RPBE run on C₂CdMg₂Ti₃(0001) in P3m1, #156 finished: energy of chlorine adsorption with the revised Perdew–Burke–Ernzerhof (RPBE) functional = -1.57 eV, RPBE adsorption energy of OH = -1.31 eV, RPBE adsorption energy difference ΔE_Cl − ΔE_OH = -0.26 eV
DD-RSH-CAM run on Mg7O6(OH)2 in P-3m1 finished: computed bandgap = 8.37 eV